Task: estimate the r²SCAN+rVV10 result for TiPdPtTe3Se3 [R3] (remark: doubtful: the cell and its end members may not have kept one structure).
Answer: alloy formation enthalpy from the R3 parent compounds Ti$_2$PdTe$_3$Se$_3$ and PdPt$_2$Te$_3$Se$_3$ 49.14 meV atom⁻¹